short-circuited TiN(111)/Hf0.5Zr0.5O2(001)/TiN(111) capacitor with a polar Pca2_1 film and N-terminated electrodes, 8 cation planes thick, ordered alloy, rock-salt TiN strained to fit the film, abrupt single-domain model, polarization counted from cubic fluorite, with 1/2 O added for each outermost cation at its top interface, polarized away from the top interface by PBEsol on r²SCAN+rVV10 geometries (remark: not checked against measurements; an electrode reconstructed; an electrode reconstructed in the reference capacitor; includes any change in the interface's reconstruction) → formation energy of the O-rich interface from the stoichiometric one, referenced to O2 at 0 K without correction -3.22 eV per O added
a shorted capacitor of polar (Pca21) ZrO2 (001) between Ti-ended TiN(111) electrodes, 8 cation planes thick, rock-salt TiN strained to fit the film, abrupt single-domain model, polarization counted from cubic fluorite, with 1/2 O added for each outermost cation at its top interface, polarized toward the top interface by PBEsol on r²SCAN+rVV10 geometries (remark: not checked against measurements; includes any change in the interface's reconstruction) → formation energy of the O-rich interface from the stoichiometric one, referenced to O2 at 0 K without correction -5.46 eV per O added